Simulation summary

orthorhombic NbPdSi (space group Pnma, #62) / r²SCAN / cell volume per atom 15.1 Å³ per atom